* Al2ScLaO6 in I-42m: DFT-PBE hole mass (harmonic mean over directions) 1.073 m_e
* ordered CdS0.8Se0.2 in R3m, at 4 GPa: vdW-DF-C09 hole mass (harmonic mean over directions) 0.332 m_e
* CrI2 in P2_1, +3% biaxial strain in the (010) plane: r2SCAN+D3(BJ) (remark: doubtful) hole mass (harmonic mean over directions) 2.129 m_e
* PbSiN2 in P3m1, -0.5% biaxial strain in the (0001) plane: DFT (LDA) hole mass (harmonic mean over directions) 0.427 m_e
* ordered Ge0.3Si0.7 in Cm, -2.4% uniaxial strain along [010]: RPBE (remark: doubtful: the gap is so narrow that the bands may be inverted) hole mass (harmonic mean over directions) 0.183 m_e
* Zn3S2Te in P3m1: DFT-PBE (remark: doubtful: the gap is so narrow that the bands may be inverted) hole mass (harmonic mean over directions) 0.215 m_e
* cubic AlP: WC hole mass (harmonic mean over directions) 0.339 m_e
* AsSbSeTe2 in R3m: vdW-DF-C09 (remark: doubtful: the gap is so narrow that the bands may be inverted) hole mass (harmonic mean over directions) 0.102 m_e
* ordered GaTe0.125Se0.875 in P3m1, -2.4% biaxial strain in the (0001) plane, other dimensions held: PBE+D3(BJ) hole mass (harmonic mean over directions) 0.263 m_e, energy relative to the unstrained cell 11.49 meV/atom, mean in-plane stress, positive in tension -3.043 GPa
* cubic BaSnO3 in Pm-3m, -0.5% uniaxial strain along [001]: PBE+SOC (remark: doubtful) hole mass (harmonic mean over directions) 0.982 m_e
* AlB3N4 in Amm2, at 1 GPa: DFT (LDA) (remark: doubtful) hole mass (harmonic mean over directions) 1.319 m_e
* ZrPb2GeO6 in Amm2, Amm2 order with 50% unlike pairs: vdW-DF-cx hole mass (harmonic mean over directions) 0.531 m_e
* Y2ScInN4 in I-4m2: DFT-PBEsol hole mass (harmonic mean over directions) 0.418 m_e, shear modulus (Hill average) 108.4 GPa, Young's modulus (Hill average) 270.3 GPa, elastic constant C11 322.0 GPa, elastic constant C12 93.31 GPa
* ordered Hg0.2Zn0.8S in R3m, +3.6% shear strain between [0001] and [11-20]: DFT-PBEsol hole mass (harmonic mean over directions) 0.439 m_e, energy relative to the unstrained cell 2.098 meV/atom, shear stress 0.918 GPa
* TaScO4 in P-4m2: DFT-PBE hole mass (harmonic mean over directions) 1.305 m_e
* Al4TeSe2S in P3m1, +0.75% shear strain between [1-100] and [11-20]: PBE+D3(BJ) hole mass (harmonic mean over directions) 0.323 m_e, energy relative to the unstrained cell 0.148 meV/atom, shear stress 0.250 GPa